Calculated properties

| Crystal | System | Theory | Remark | Result |
|---|---|---|---|---|
| Al substituting for Co at the Σ3 (112)[1-10] symmetric tilt grain boundary in fluorite CoSi2 | 0.96 solute atoms per nm² | LAK + Landauer transport | the same calculation in r2SCAN missed its lab check on pure metals' clean boundaries; may not be converged | ΔRA relative to the clean boundary -0.24 fΩ m²; Sharvin-corrected specific resistance 1.56 fΩ m²; mean electron reflectivity 55.7 %; Landauer conductance divided by cross-sectional area 0.3567 ×10¹⁵ S/m² |
| Mo-decorated Σ9 (221)[1-10] symmetric tilt grain boundary in fcc Cu | substituting for Cu, 1.3 solute atoms per nm² | PBEsol + Landauer transport | the same calculation in r2SCAN missed its lab check on pure metals' clean boundaries; what a magnetic solute adds depends strongly on the functional; the functionals differ on the solute's moment; may not be converged; its magnetic state is unsure | ΔRA relative to the clean boundary 0.313 fΩ m²; Sharvin-corrected specific resistance 0.559 fΩ m²; mean electron reflectivity 38.9 %; Landauer conductance divided by cross-sectional area 0.6961 ×10¹⁵ S/m² |
| Ag on the Si site at the (110) twin boundary in MnP-type NiSi | 2.94 solute atoms per nm² | r²SCAN + Landauer transport | this method missed its lab check on pure metals' clean boundaries; may not be converged | ΔRA relative to the clean boundary 0.66 fΩ m²; Sharvin-corrected specific resistance 1.83 fΩ m²; mean electron reflectivity 52.5 %; Landauer conductance divided by cross-sectional area 0.2871 ×10¹⁵ S/m² |
| interstitial O at a Σ17 61.9° (1 -5 5)/(-7 -1 1) asymmetric GB in bcc Mo | site ranked 1 of 60 from the most stable by a learned potential, 0.71 solute atoms per nm² | LAK + Landauer transport | the same calculation in r2SCAN missed its lab check on pure metals' clean boundaries; the solute changed the boundary's structure | ΔRA relative to the clean boundary 0.085 fΩ m²; Sharvin-corrected specific resistance 1.11 fΩ m²; mean electron reflectivity seen from the (1 -5 5) grain 55.1 %; mean electron reflectivity seen from the (-7 -1 1) grain 57.7 %; Landauer conductance divided by cross-sectional area 0.5080 ×10¹⁵ S/m² |
| Cu substituting for Al at the Σ3 (112)[1-10] symmetric tilt grain boundary in L12 Al3Sc | 1.22 solute atoms per nm² | LAK + Landauer transport | the same calculation in r2SCAN missed its lab check on pure metals' clean boundaries; the solute hardly binds there; the solute's site lies off the boundary plane; may not be converged | ΔRA relative to the clean boundary 0.21 fΩ m²; Sharvin-corrected specific resistance 1.98 fΩ m²; mean electron reflectivity 52.7 %; Landauer conductance divided by cross-sectional area 0.2653 ×10¹⁵ S/m² |
| Si substituting for Al at the Σ3 (112)[1-10] symmetric tilt grain boundary in CsCl-type NiAl | 1.24 solute atoms per nm² | PBEsol + Landauer transport | the same calculation in r2SCAN missed its lab check on pure metals' clean boundaries; may not be converged | ΔRA relative to the clean boundary 0.024 fΩ m²; Sharvin-corrected specific resistance 0.304 fΩ m²; mean electron reflectivity 24.2 %; Landauer conductance divided by cross-sectional area 0.7964 ×10¹⁵ S/m² |
| B at the Σ3 (112)[1-10] symmetric tilt grain boundary in fcc Rh | interstitial, 5.65 solute atoms per nm² | r²SCAN + Landauer transport | this method missed its lab check on pure metals' clean boundaries; the functionals differ widely on the added resistance; may not be converged | ΔRA relative to the clean boundary 0.014 fΩ m²; Sharvin-corrected specific resistance 0.382 fΩ m²; mean electron reflectivity 46.9 %; Landauer conductance divided by cross-sectional area 1.228 ×10¹⁵ S/m² |
| Cl guest atoms at the symmetric (11-21)[1-100] tilt boundary of hcp Ru | substituting for Ru, 1.19 solute atoms per nm² | PBEsol + Landauer transport | the same calculation in r2SCAN missed its lab check on pure metals' clean boundaries | ΔRA relative to the clean boundary 0.105 fΩ m²; Sharvin-corrected specific resistance 0.503 fΩ m²; mean electron reflectivity 44.0 %; Landauer conductance divided by cross-sectional area 0.8741 ×10¹⁵ S/m² |
| interstitial boron impurity at a Σ5 [001](210) symmetric tilt boundary in RuAl (CsCl structure) | 0.84 solute atoms per nm² | r²SCAN + Landauer transport | this method missed its lab check on pure metals' clean boundaries; may not be converged | ΔRA relative to the clean boundary 0.11 fΩ m²; Sharvin-corrected specific resistance 1.92 fΩ m²; mean electron reflectivity 72.0 %; Landauer conductance divided by cross-sectional area 0.3747 ×10¹⁵ S/m² |
| S at the Σ11 (113)[1-10] STGB of Ir (fcc) | substituting for Ir, 2.72 solute atoms per nm² | PBEsol with spin–orbit coupling + Landauer transport | the same calculation in r2SCAN missed its lab check on pure metals' clean boundaries; may not be converged | ΔRA relative to the clean boundary 0.136 fΩ m²; Sharvin-corrected specific resistance 0.464 fΩ m²; mean electron reflectivity 47.3 %; Landauer conductance divided by cross-sectional area 1.020 ×10¹⁵ S/m² |
| Ni occupying Mo sites at a symmetric tilt boundary in C11b MoSi2 (boundary plane (112), tilt axis [1-10]) | 1.22 solute atoms per nm² | r²SCAN + Landauer transport | this method missed its lab check on pure metals' clean boundaries; the functionals differ widely on the added resistance; may not be converged; sensitive to the cell, as the crystal has few channels | ΔRA relative to the clean boundary 2.6 fΩ m²; Sharvin-corrected specific resistance 17.4 fΩ m²; mean electron reflectivity 69.4 %; Landauer conductance divided by cross-sectional area 0.03978 ×10¹⁵ S/m² |
| W on Ti sites of the (113) twin boundary in the C54 polymorph of TiSi2 | 1.4 solute atoms per nm², with a the shortest axis and c the longest | LAK + Landauer transport | the same calculation in r2SCAN missed its lab check on pure metals' clean boundaries; the solute hardly binds there; the solute's site lies off the boundary plane; may not be converged | ΔRA relative to the clean boundary 0.24 fΩ m²; Sharvin-corrected specific resistance 1.90 fΩ m²; mean electron reflectivity 53.5 %; Landauer conductance divided by cross-sectional area 0.2810 ×10¹⁵ S/m² |
| symmetric (101)[010] tilt GB in CuAl2 (θ phase) decorated with C interstitials | 4.34 solute atoms per nm² | PBEsol + Landauer transport | the same calculation in r2SCAN missed its lab check on pure metals' clean boundaries; a lower structure of the clean boundary exists | ΔRA relative to the clean boundary 0.376 fΩ m²; Sharvin-corrected specific resistance 1.02 fΩ m²; mean electron reflectivity 50.6 %; Landauer conductance divided by cross-sectional area 0.4989 ×10¹⁵ S/m² |